- KCdAs3O6 (P3), wavelength: 1064: crystal optics for second-harmonic generation (r²SCAN's bands, shifted to HSE06's gap) SHG walk-off angle (best PM direction, 1064 nm fundamental) 4.2 degrees, double refraction for 1064 nm light 0.105, min. phase-matched λ2ω 400 nm
- GaNHF (P3m1), wavelength: 1064: crystal optics for second-harmonic generation (r²SCAN+rVV10's bands, shifted to HSE06's gap) SHG walk-off angle (best PM direction, 1064 nm fundamental) 4.2 degrees, double refraction for 1064 nm light 0.157, min. phase-matched λ2ω 246 nm
- WTeO5 (P21), wavelength: 1064: crystal optics for second-harmonic generation (r²SCAN's bands, shifted to HSE06's gap) SHG walk-off angle (best PM direction, 1064 nm fundamental) 5.8 degrees, double refraction for 1064 nm light 0.212, min. phase-matched λ2ω 363 nm